First-principles data

Vacancy-mediated tantalum diffusion on the rhodium sublattice in face-centered cubic elemental rhodium (path: the lowest for long-range travel) was studied in RPBE (remark: a rival form or path lies close; the same calculation in PBEsol missed its lab check), where its lowest eigenvalue of the saddle-point elastic dipole tensor relative to the orientation-averaged ground state (positive for lattice expansion) equals -1.4 eV, its middle principal value of the elastic dipole difference between the transition state and the orientational average of the ground state, positive for expansion equals 2.8 eV and its largest principal value of the saddle-point elastic dipole tensor relative to the orientationally averaged ground-state dipole tensor (positive for lattice expansion) equals 12.6 eV.
the gas-phase dissociation SiH3(NSi2H6) → SiH2(NSi2H6) + H was studied in B2GP-PLYP-D3(BJ)//ωB97X-D3(BJ) (remark: not checked against measurements), where its BDE(0 K) equals 3.79 eV.
Within r2SCAN+rVV10//rev-vdW-DF2, the reaction Pt(CH3)3(Cp)* → Pt(CH3)2(Cp)* + CH3* on Si-terminated PtSi(011) (axes b < a < c) (remark: the same calculation in rev-vdW-DF2 missed its lab check) is found to have an Ea from the adsorbed reactant of 0.42 eV and an apparent activation energy relative to the gas-phase reactant of -0.64 eV.
Within rev-vdW-DF2, SiIN(C(CH3)(NCH(CH3)2))(CH(CH3)2) on Si-terminated NiSi2(111) is found to have a d(N_ads–Si_surf), shortest of 1.94 angstrom, a d(Si_ads–Ni_surf), shortest of 2.25 angstrom, a minimum Si(ads)-Si(surf) bond distance of 2.28 angstrom, a max. C-C bond length (adsorbate) of 1.53 angstrom, a longest carbon-nitrogen bond length in the adsorbate of 1.50 angstrom and a N-Si bond length of the adsorbed species of 1.82 angstrom.
Intact adsorbed acetylacetone (enol) on W(110) (clean surface) (adsorption density 0.88 nm⁻²) was studied in r2SCAN on r2SCAN+rVV10 geometries, where its post-adsorption work function φ equals 3.86 eV.
Within r2SCAN-D4//ωB97X-D3(BJ), the gas-phase dissociative ionization e⁻ + HfMe(NMe2)2 → HfMe(NMe2)⁺ + NMe2 + 2 e⁻ (remark: not checked against measurements) is found to have a thermochemical threshold at 0 K of 9.83 eV.
SiH(NMe2)3 adsorbed on TiN(111), with a full layer of O in the places of the next N (adsorbed as the whole molecule, 1.08 per square nanometre) was studied in r2SCAN+rVV10 (remark: an idealized termination; at best metastable, as a reacted form is lower in r2SCAN+rVV10; a bond of the surface opens), where its length of the shortest adsorbate-to-surface N-Ti bond equals 2.26 angstrom, its largest Si-N bond length change upon adsorption equals 0.054 angstrom, its largest C-N bond length change upon adsorption equals 0.040 angstrom and its largest C-H bond length change upon adsorption equals -0.013 angstrom.
A zirconium self-interstitial in baddeleyite (zirconium(IV) oxide) (spin-1/2 center with charge +3 and roughly C1 symmetry) was studied in PBEsol on HSE06 geometries, where its combined contribution of all oxygen atoms to the net spin magnetisation equals 0.27 electrons and its combined contribution of all zirconium atoms to the net spin magnetisation equals 0.73 electrons.
Within optB88-vdW//rev-vdW-DF2, the Mo(110) surface reaction Mo(acac)3* + O* → Mo(CH3C(O)CC(CH3)O)(acac)2* + OH* (acac: acetylacetonate) (remark: this method puts whole depositions too far uphill) is found to have a ΔE_rxn (species adsorbed separately) of 0.86 eV.
Within rev-vdW-DF2, RuO2 adsorbed on Al-terminated RuAl(100) precovered with 20.5 O per nm² (1.07 nm² cell) (remark: the surface itself rearranges; the layer rearranges into a higher form than its reference, and a lower one may exist; an adsorbed state may be short-lived; the layer has a lower arrangement that the search missed; may include a further rebuilding of the surface) is found to have a d(Ru_ads–Al_surf), shortest of 2.50 angstrom, a d(O_ads–Al_surf), shortest of 1.86 angstrom and a longest ruthenium-oxygen bond length in the adsorbate of 1.94 angstrom.
An H atom (of a hydroxyl; nearest O at 0.978 and 2.14 Å; its O has Zn at 2.02 Å (which has 3 O), Zn at 2.06 Å (5 O), In at 2.29 Å (5 O)) at interstitial H (charge -1; as a hydroxyl; nearest metals Zn at 2.3 Å, Zn at 2.3 Å, Zn at 2.5 Å, In at 2.7 Å and In at 3.1 Å) in amorphous 4:2:3 indium-gallium-zinc oxide was studied in LAK on r2SCAN geometries (remark: such values missed their lab check, which had only other elements; a learned potential made the glass; it may ionize in a larger cell; metals trap two of the electrons, and in HSE06 such forms are almost never as stable as charge +1), where its quadrupolar coupling C_Q(²H) equals 0.258 MHz and its asymmetry parameter η of the electric field gradient tensor equals 0.01.
A Zn atom (bonded to 4 O at 1.95 to 2.03 Å) in amorphous 1:1:2 indium-gallium-zinc oxide (no defects, quench #5) was studied in HSE06 on r2SCAN geometries (remark: such values missed their lab check; a learned potential made the glass; the sign means little, as η is near 1), where its ⁶⁷Zn NMR quadrupolar coupling parameter C_Q equals 8.5 MHz.
the gas-phase reaction Al(N(CH3)2)2Cp → Al(N(CH3)2)(CH3N)Cp + CH3 was studied in optB88-vdW//PBE0-D3(BJ) (remark: not checked against measurements), where its reaction enthalpy at 298 K equals 330.0 kJ mol⁻¹.
Within r2SCAN ΔSCF on HSE06 geometries, an Al atom (bonded to 5 O at 1.82 to 1.97 Å; 1.6 Å from the defect's centre; 0.1 Å into the amorphous ZrO2 from the interface) at an O vacancy (charge +1; spin moment 1 μB; 1.7 Å into the amorphous ZrO2 from the interface) in a stack of non-crystalline ZrO2 layer over a non-crystalline Al2O3 underlayer (remark: atoms' shifts narrowly missed their lab check; one small model of the interface; the mean of any spin-split line; includes a wider rearrangement of the stack; the carrier is trapped on other atoms nearby; the frozen core made Al's shifts 12% off in test molecules; includes this model's interface dipole) is found to have an aluminum 2p binding energy minus its average over the interior of the amorphous Al2O3 lacking the defect of 0.38 eV.
An interstitial silver atom in alpha-tin(II) oxide (space group P4/nmm, #129) (each chemical potential set to the energy per atom of the pure element) was studied in HSE (remark: an unsure finite-size correction; a lower state may be missing; not checked against measurements), where its defect formation energy at mid-gap equals 2.35 eV, its energetically most favorable charge state, Fermi level halfway between VBM and CBM equals 1 e and its E_form at the VBM (q = +1) equals 2.18 eV.
Within r²SCAN, Si (space group Fd-3m) (in compression along [100], other stresses relaxed) is found to have a σ_true (compression positive) at compressive strain ε = 0.8% of 1.07 GPa, a σ_true (compression positive) at compressive strain ε = 2% of 2.65 GPa, a σ_true (compression positive) at compressive strain ε = 4% of 5.14 GPa, a σ_true (compression positive) at compressive strain ε = 6% of 7.40 GPa, a σ_true (compression positive) at compressive strain ε = 8% of 9.29 GPa and a σ_true (compression positive) at compressive strain ε = 10% of 10.8 GPa.
Within r²SCAN, an interstitial copper atom in ordered Hf0.5Zr0.5O2 (space group Pc, #7) (ordered alloy, lowest-energy configuration along the migration path) (remark: a rival form or path lies close; the supercell may bias an open shell's anisotropy; not checked against measurements) is found to have a lowest of the three principal elastic dipole components, charge +2, Fermi level pinned to the VBM (positive = lattice dilation) of 10.2 eV, a middle eigenvalue of the elastic dipole tensor, charge state +2, EF at the valence band maximum (positive for lattice expansion) of 10.9 eV and a largest principal elastic dipole component, q = +2, Fermi level referenced to and set at the VBM (positive sign for lattice dilation) of 22.6 eV.
Within a mean-field microkinetic model on RPBE//rev-vdW-DF2 (worse than guessing on published processes), thermal ALD of WSi2 on Si-terminated tetragonal WSi2(112) from W((CH3)3CN)2(N(CH3)2)2, then Si2H6 (doses: 10 Pa for 2 s then 100 Pa for 10 s, with 5 s purges) (remark: this model missed its lab check; growth from the precursor alone may be false; the model has no sink for the precursor's carbon, so any that stays limits growth; saturation is unsure, as dense layers rebuild the surface; no growth of WSi2; that may be false, as this functional puts deposition too far uphill) is found to have a net growth per cycle (GPC) of Si at 400 °C of 0.00 atoms/nm² and a net growth per cycle (GPC) of W at 400 °C of 0.00 atoms/nm².
the solute Ge(OH)3-OH in liquid H2O (starting species, no attack yet on the dash-marked bond) was studied in ωB97M-V/SMD//B3LYP-D4, where its WBI of the Ge–O bond to the leaving group equals 0.78, its intrinsic atomic orbital partial charge on the central germanium atom equals 1.80 e, its net atomic charge of the leaving O from IAO population analysis equals -0.87 e, its HOMO energy level (E_HOMO) equals -11.520 eV and its energy of the lowest unoccupied molecular orbital (which may be diffuse) equals 0.446 eV.
Within r2SCAN+rVV10, EtI adsorbed on bare Cu(111) (adsorbed as the whole molecule, 1.14 per square nanometre) is found to have a length of the shortest adsorbate-to-surface I-Cu bond of 2.71 angstrom, a largest I-C bond length change upon adsorption of 0.060 angstrom, a largest Δr(C–C) upon adsorption of -0.008 angstrom and a largest C-H bond length change upon adsorption of 0.006 angstrom.
A self-supporting film (orientation (110), thickness 3.03 nm) of scandium trialuminide (space group Pm-3m, #221) (21 atomic planes, top and bottom surfaces terminated by aluminum) was studied in RPBE on rescaled r2SCAN geometries (remark: not checked against measurements), where its energy per atom relative to the bulk crystal at 0 K (excess atoms referenced to Al metal) equals 0.082 eV per atom and its excess energy per unit nominal surface area at 0 K with metallic aluminum as the reference for surplus atoms equals 1.14 J m⁻².
Within a collision-limit estimate on ωB97M(2)//PBE0-D3(BJ), the gas-phase reaction MnCp(CO)2(NCMe) → MnCp(CO)(NCMe) + CO (NCMe: acetonitrile) (remark: not checked against measurements; far from the other functionals) is found to have an upper-bound log10 k(p→∞) at 200 °C, with k in s⁻¹ of -9.7, an upper-bound log10 k(p→∞) at 300 °C, with k in s⁻¹ of -4.6 and an upper-bound log10 k(p→∞) at 400 °C, with k in s⁻¹ of -1.1.
Within ωB97M-V//PBE0-D3(BJ), the gas-phase reaction Ni(EtCp)2 → NiH(EtCp) + cyclo[C(CHCH3)CHCHCHCH] (remark: not checked against measurements) is found to have a reaction enthalpy at 298 K of 263.1 kJ mol⁻¹.
the gas-phase dissociative electron attachment e⁻ + GaCl2(NH2) → GaCl(NH2) + Cl⁻ was studied in ωB97M-V//ωB97X-D3(BJ) (remark: not checked against measurements), where its thermochemical threshold at 0 K equals 0.76 eV.
A Zn atom (bonded to 4 O at 1.92 to 2.05 Å) in amorphous 3:1:2 indium-gallium-zinc oxide (no defects, quench #6) was studied in HSE06 on r2SCAN geometries (remark: such values missed their lab check; a learned potential made the glass), where its ⁶⁷Zn NMR quadrupolar coupling parameter C_Q equals -18.2 MHz.
chromium-doped AlN, hexagonal BN-like polymorph with planarity enforced, 50% cation-site doping (cell and ions relaxed to zero stress, single Al24Cr24N48 SQS cell) was studied in r2SCAN+rVV10, where its crystal volume per cation-sublattice site equals 20.36 Å3, its ratio of the c to the a lattice parameter equals 1.222 and its net spin magnetization per simulation cell (FM initial moments) equals 72 Bohr magnetons.
Within transition-state theory on HSE06-D3(BJ)//r2SCAN+rVV10, the reaction C(CH3)3* → H* + CH2C(CH3)2(g) (β-hydride elimination; the group's β H atom goes to a surface Ge atom that is two bonds from its site) at the two atoms of one dimer (Ge-C(CH3)3 and Ge-H) on otherwise adsorbate-free Ge(001)-(2×1) (2.56 nm² slab cell) (remark: not checked against measurements) is found to have a base-10 logarithm of the barrier-crossing rate constant in s⁻¹ at 300 °C of -4.0, a base-10 logarithm of the barrier-crossing rate constant in s⁻¹ at 400 °C of -1.5 and a base-10 logarithm of the barrier-crossing rate constant in s⁻¹ at 500 °C of 0.5.
the gas-phase ligand exchange SiH3N(CH3)2 + Al(CH3)2Cl → SiH2ClN(CH3)2 + AlH(CH3)2 was studied in ωB97M-V//ωB97X-D3(BJ) (remark: not checked against measurements), where its enthalpy of reaction at 298 K equals 58.1 kJ mol⁻¹, its reaction free energy ΔG at 100 °C and 1 bar equals 60.6 kJ mol⁻¹, its reaction free energy ΔG at 200 °C and 1 bar equals 61.5 kJ mol⁻¹, its reaction free energy ΔG at 300 °C and 1 bar equals 62.5 kJ mol⁻¹ and its reaction free energy ΔG at 400 °C and 1 bar equals 63.5 kJ mol⁻¹.
Within PBE0-D3(BJ)//ωB97X-D3(BJ), gaseous TiF(OH) (name: fluoro(hydroxo)titanium) (remark: the singlet is spin-contaminated, so the true gap is probably about twice this) is found to have an Eel(S = 0) − Eel(S = 1) of 0.48 eV.
the gas-phase reaction SiMe3(NHiPr) → SiMe3(NH2) + propene was studied in ωB97M-V//PBE0-D3(BJ) (remark: not checked against measurements), where its enthalpy of activation, ΔH‡, at T = 298 K for one step equals 286.0 kJ mol⁻¹, its single-step Gibbs free energy barrier at 298 K and 1 bar equals 288 kJ mol⁻¹, its single-step Gibbs free energy barrier at 500 K and 1 bar equals 289 kJ mol⁻¹ and its single-step Gibbs free energy barrier at 700 K and 1 bar equals 291 kJ mol⁻¹.
A C atom (in C3H9AlNO; bonded to H, O and 2 C) of the adsorbed product of the step O-AlMe(OiPr)* + NH3 → O-Al(NH2)(OiPr)* + CH4 (earlier: AlMe2(OiPr) monomer binds at O-H and loses Me as CH4) on (101) face of alpha-cristobalite SiO2 carrying 4.9 hydroxyls per square nanometre as single silanols (adsorption density 0.61 nm⁻²) was studied in r2SCAN on r2SCAN+rVV10 geometries (remark: the product may have lower forms), where its Bader charge on C in the ground state equals 0.58 e, its Bader atomic charge q(C) in the core-hole final state, hole charge counted equals -0.54 e and its Bader electrons gained by the adsorbate upon core-hole creation (overestimates the charge transfer) equals 0.08.
a free pair of neutral beryllium and germanium atoms (lowest electronic state found, relative to the separated-atom limit) was studied in scalar-relativistic CCSD(T) (remark: not checked against measurements), where its interatomic potential at 0.35 Å equals 736.9 eV, its interatomic potential at 0.4 Å equals 537.9 eV, its interatomic potential at 0.45 Å equals 399.8 eV, its interatomic potential at 0.5 Å equals 298.4 eV, its interatomic potential at 0.6 Å equals 168.6 eV and its interatomic potential at 0.7 Å equals 99.64 eV.